DFT (PBEsol) predicts that perovskite SrHfO3 with 2 La substituting for Sr and 1 Sr vacancy per 8 formula units (lowest arrangement found, stress-free, space group Pm) (remark: not checked against measurements) has a lowest optical phonon frequency at q = 0 (39-atom cell, no non-analytic correction) of 64 cm⁻¹ and a maximum optical phonon frequency at Γ (39-atom cell, LO–TO splitting neglected) of 816 cm⁻¹.
DFT (PBEsol) gives Ba4Sn3O10 in the Ruddlesden-Popper structure (stress-free, space group I4/mmm) (remark: not checked against measurements) a lowest optical phonon frequency at q = 0 (34-atom cell, no non-analytic correction) of 39 cm⁻¹ and a maximum optical phonon frequency at Γ (34-atom cell, LO–TO splitting neglected) of 729 cm⁻¹.
DFT (PBEsol) predicts that perovskite-type SrTiO3 in which hafnium replaces 1 of the titanium atoms in 4 formula units ((001) film clamped to the lattice of SrRuO3, space group P1) (remark: not checked against measurements; functionals give different space groups; for one orientation of the dopants) has a lowest optical phonon frequency at q = 0 (20-atom cell, no non-analytic correction) of 30 cm⁻¹ and a maximum optical phonon frequency at Γ (20-atom cell, LO–TO splitting neglected) of 832 cm⁻¹.
DFT (PBEsol) predicts that rutile-phase TiO2 with 1 substitutional Sn on the Ti sublattice per 16-formula-unit supercell (stress-free, space group Cm) (remark: not checked against measurements) has a lowest optical phonon frequency at q = 0 (48-atom cell, no non-analytic correction) of 30 cm⁻¹ and a maximum optical phonon frequency at Γ (48-atom cell, LO–TO splitting neglected) of 794 cm⁻¹.
DFT (PBEsol) gives perovskite LaErO3 (stress-free, space group Pnma) (remark: not checked against measurements) a lowest optical phonon frequency at q = 0 (20-atom cell, no non-analytic correction) of 68 cm⁻¹ and a maximum optical phonon frequency at Γ (20-atom cell, LO–TO splitting neglected) of 621 cm⁻¹.
DFT (PBEsol) gives a (111) MgO/BeO superlattice in the rock-salt structure (3 and 1 cation planes in turn, stress-free, space group C2/m) (remark: not checked against measurements; the rock-salt cell is probably only metastable) a lowest optical phonon frequency at q = 0 (32-atom cell, no non-analytic correction) of 144 cm⁻¹ and a maximum optical phonon frequency at Γ (32-atom cell, LO–TO splitting neglected) of 1136 cm⁻¹.
DFT (PBEsol) gives anatase TiO2 with 1 Zr for Ti in 8 formula units ((001) film at 0% biaxial strain, space group P-42m) (remark: not checked against measurements) a lowest optical phonon frequency at q = 0 (24-atom cell, no non-analytic correction) of 56 cm⁻¹ and a maximum optical phonon frequency at Γ (24-atom cell, LO–TO splitting neglected) of 830 cm⁻¹.
DFT (PBEsol) predicts that rutile-phase TiO2 containing 2 Ga in place of Ti and 1 vacant O site per 8 formula units (lowest arrangement found, (101) film clamped to the lattice of RuO2, space group P1) (remark: not checked against measurements; for one orientation of the dopants) has a lowest optical phonon frequency at q = 0 (23-atom cell, no non-analytic correction) of 66 cm⁻¹ and a maximum optical phonon frequency at Γ (23-atom cell, LO–TO splitting neglected) of 842 cm⁻¹.
DFT (PBEsol) predicts that rutile TiO2–HfO2 with (001) superlattice ordering (5 and 1 cation planes in turn, stress-free, space group C2/m) (remark: not checked against measurements; the rutile cell can't hold a distortion that may lower it) has a lowest optical phonon frequency at q = 0 (36-atom cell, no non-analytic correction) of 36 cm⁻¹ and a maximum optical phonon frequency at Γ (36-atom cell, LO–TO splitting neglected) of 799 cm⁻¹.
DFT (PBEsol) predicts that anatase TiO2 with 1 Ba for Ti and 2 interstitial H in 8 formula units (lowest arrangement found, stress-free, space group P1) (remark: not checked against measurements; its symmetry isn't settled) has a lowest optical phonon frequency at q = 0 (26-atom cell, no non-analytic correction) of 25 cm⁻¹ and a maximum optical phonon frequency at Γ (26-atom cell, LO–TO splitting neglected) of 3477 cm⁻¹.
DFT (PBEsol) gives CaTiO3 in the perovskite structure with 1 H_i and 1 Ti-site Y per 8 f.u. (lowest arrangement found, stress-free, space group P1) (remark: not checked against measurements) a lowest optical phonon frequency at q = 0 (41-atom cell, no non-analytic correction) of 75 cm⁻¹ and a maximum optical phonon frequency at Γ (41-atom cell, LO–TO splitting neglected) of 2765 cm⁻¹.
DFT (PBEsol) predicts that SrTiO3 perovskite ((110) film at +3% biaxial strain, space group Cc) (remark: not checked against measurements) has a lowest optical phonon frequency at q = 0 (20-atom cell, no non-analytic correction) of 42 cm⁻¹ and a maximum optical phonon frequency at Γ (20-atom cell, LO–TO splitting neglected) of 793 cm⁻¹.